First-principles data

Cleavage on the (01-12) plane of TaN in P-6m2 (WC-type structure, cut between atomic planes 0.42 Å apart, with N outermost on one side and Ta on the other) was studied in r2SCAN (remark: r2SCAN probably overstates the clean faces' magnetism), where its rigid separation energy (at a rigid opening of 1.05 Å) equals 5.936 J/m², its rigid separation energy (at a rigid opening of 1.4 Å) equals 7.179 J/m², its rigid separation energy (at a rigid opening of 1.9 Å) equals 7.980 J/m², its rigid separation energy (at a rigid opening of 2.6 Å) equals 8.474 J/m², its rigid separation energy (at a rigid opening of 3.6 Å) equals 8.708 J/m² and its rigid separation energy (rigidly separated, far apart) equals 8.807 J/m².
Within r2SCAN, cleavage fracture on a (111) plane decorated with P_Si substitutional defects in Si in Fd-3m, No. 227 (P coverage 3.9 atoms nm⁻² or 1 per 2 primitive 1×1 cells, no net cell charge, cleavage through a 2.36 Å interlayer gap) is found to have a rigid separation energy (at a rigid opening of 0.25 Å) of 0.246 J/m², a rigid separation energy (at a rigid opening of 0.39 Å) of 0.483 J/m², a rigid separation energy (at a rigid opening of 0.45 Å) of 0.588 J/m², a rigid separation energy (at a rigid opening of 0.65 Å) of 0.910 J/m², a rigid separation energy (at a rigid opening of 0.9 Å) of 1.239 J/m² and a rigid separation energy (at a rigid opening of 1.4 Å) of 1.737 J/m².
Cleavage on the (0001) plane of Re in P63/mmc (cut between atomic planes 2.23 Å apart) was studied in r2SCAN (remark: in r2SCAN the structure is unstable, or nearly so, even before it's strained), where its rigid separation energy (at a rigid opening of 0.15 Å) equals 0.200 J/m², its rigid separation energy (at a rigid opening of 0.3 Å) equals 0.680 J/m², its rigid separation energy (at a rigid opening of 0.45 Å) equals 1.299 J/m², its rigid separation energy (at a rigid opening of 0.54 Å) equals 1.695 J/m², its rigid separation energy (at a rigid opening of 0.6 Å) equals 1.960 J/m² and its rigid separation energy (at a rigid opening of 0.8 Å) equals 2.805 J/m².
Within r2SCAN, cleavage fracture on (01-12) planes in Mg in P6_3/mmc, No. 194 (split where the atomic layer spacing is 0.63 Å) is found to have a rigid separation energy (at a rigid opening of 1.4 Å) of 0.946 J/m², a rigid separation energy (at a rigid opening of 1.9 Å) of 1.199 J/m², a rigid separation energy (at a rigid opening of 2.6 Å) of 1.400 J/m², a rigid separation energy (at a rigid opening of 3.6 Å) of 1.532 J/m² and a rigid separation energy (rigidly separated, far apart) of 1.604 J/m².
Cleavage on the (11-22) plane of AlN in P63mc (wurtzite structure, a corrugated cut whose sides interlock by 0.31 Å, with Al outermost on one side and N on the other) was studied in r2SCAN (remark: this cut was chosen for its relaxed work, and a flat one may break fewer bonds), where its rigid separation energy (at a rigid opening of 0.15 Å) equals 0.231 J/m², its rigid separation energy (at a rigid opening of 0.3 Å) equals 0.809 J/m², its rigid separation energy (at a rigid opening of 0.45 Å) equals 1.591 J/m², its rigid separation energy (at a rigid opening of 0.6 Å) equals 2.470 J/m², its rigid separation energy (at a rigid opening of 0.64 Å) equals 2.711 J/m² and its rigid separation energy (at a rigid opening of 0.8 Å) equals 3.663 J/m².
Cleavage fracture on a (100) plane decorated with Ga_Mo substitutional defects in Mo in Im-3m, No. 229 (Ga coverage 2.52 atoms nm⁻² or 1 per 4 primitive 1×1 cells, no net cell charge, cleavage through a 1.58 Å interlayer gap) was studied in r2SCAN (remark: r2SCAN probably overstates the clean faces' magnetism), where its rigid separation energy (at a rigid opening of 0.25 Å) equals 0.422 J/m², its rigid separation energy (at a rigid opening of 0.45 Å) equals 1.100 J/m², its rigid separation energy (at a rigid opening of 0.65 Å) equals 1.879 J/m², its rigid separation energy (at a rigid opening of 0.9 Å) equals 2.838 J/m², its rigid separation energy (at a rigid opening of 1.4 Å) equals 4.374 J/m² and its rigid separation energy (at a rigid opening of 2.2 Å) equals 5.743 J/m².
Cleavage fracture on (0001) planes in GeTe in R3m, No. 160 (polar rhombohedral structure, cut between atomic planes 2.24 Å apart, with Ge outermost on one side and Te on the other) was studied in r2SCAN, where its rigid separation energy (at a rigid opening of 1.05 Å) equals 0.223 J/m², its rigid separation energy (at a rigid opening of 1.4 Å) equals 0.303 J/m², its rigid separation energy (at a rigid opening of 1.9 Å) equals 0.392 J/m², its rigid separation energy (at a rigid opening of 2.6 Å) equals 0.467 J/m² and its rigid separation energy (at a rigid opening of 3.6 Å) equals 0.511 J/m².
Within r2SCAN, cleavage fracture on a (111) plane decorated with Ni_Au substitutional defects in Au in Fm-3m, No. 225 (Ni coverage 3.39 atoms nm⁻² or 1 per 4 primitive 1×1 cells, no net cell charge, cleavage through a 2.38 Å interlayer gap) is found to have a rigid separation energy (at a rigid opening of 0.25 Å) of 0.211 J/m², a rigid separation energy (at a rigid opening of 0.45 Å) of 0.513 J/m², a rigid separation energy (at a rigid opening of 0.65 Å) of 0.822 J/m², a rigid separation energy (at a rigid opening of 0.9 Å) of 1.159 J/m², a rigid separation energy (at a rigid opening of 1.4 Å) of 1.625 J/m² and a rigid separation energy (at a rigid opening of 2.2 Å) of 1.973 J/m².
Cleavage fracture on a (111) plane decorated with Ni_Ir substitutional defects in Ir in Fm-3m, No. 225 (Ni coverage 3.91 atoms nm⁻² or 1 per 4 primitive 1×1 cells, no net cell charge, cleavage through a 2.22 Å interlayer gap) was studied in r2SCAN (remark: r2SCAN probably overstates the clean faces' magnetism), where its rigid separation energy (at a rigid opening of 0.25 Å) equals 0.547 J/m², its rigid separation energy (at a rigid opening of 0.45 Å) equals 1.343 J/m², its rigid separation energy (at a rigid opening of 0.65 Å) equals 2.148 J/m², its rigid separation energy (at a rigid opening of 0.9 Å) equals 3.009 J/m², its rigid separation energy (at a rigid opening of 1.4 Å) equals 4.132 J/m² and its rigid separation energy (at a rigid opening of 2.2 Å) equals 4.853 J/m².